Ge2HfN8Si3 in Cm, no. 8; PBEsol (remark: doubtful: it includes the strain energy of another functional's geometry); energy of mixing from Ge3Si3N8 and Hf3Si3N8 in the Imm2 structure: 69.24 meV/atom